First-principles data

crystal & system & method & remark & result \\
\hline
model structure 2 for the SiO2-on-Si(001) system & interstitial H (charge 0; spin moment 1 μB; 0.1 Å into the Si from the interface; nearest its centre are H at 0.0 Å, Si at 1.5 Å and Si at 2.3 Å) in a stack & PBEsol on HSE06 geometries & atoms' shifts narrowly missed their lab check; one small model of the interface & defect-induced initial-state Si 2p CLS of a single atom at 3.0 Å from the centre of the defect -0.02 eV; defect-induced ΔEB(Si 2p) (initial state, averaged over 2 atoms 3.1 Å from the defect center) -0.01 eV; defect-induced initial-state Si 2p CLS of a single atom at 3.4 Å from the centre of the defect 0.02 eV; defect-induced initial-state O 1s CLS of a single atom at 3.5 Å from the centre of the defect 0.09 eV; defect-induced initial-state Si 2p CLS of a single atom at 3.5 Å from the centre of the defect -0.20 eV; change in Si 2p binding energy on introducing the defect (initial-state model, single atom, lower in value of 2 kinds of site 3.8 Å from the defect centre) 0.02 eV \\
SiO2 on 4H-SiC(11-20) & O vacancy (charge +2; 2.0 Å into the amorphous SiO2 from the interface; nearest its centre are O at 1.4 Å, Si at 1.8 Å and Si at 2.3 Å) in a stack & PBEsol on HSE06 geometries & atoms' shifts narrowly missed their lab check; one small model of the interface; atoms move off their sites & defect-induced initial-state Si 2p CLS of a single atom at 3.7 Å from the centre of the defect 0.87 eV; defect-induced initial-state C 1s CLS of a single atom at 3.8 Å from the centre of the defect 1.09 eV; defect-induced initial-state O 1s CLS of a single atom at 3.9 Å from the centre of the defect 1.63 eV; defect-induced initial-state O 1s CLS of a single atom at 4.1 Å from the centre of the defect 0.59 eV \\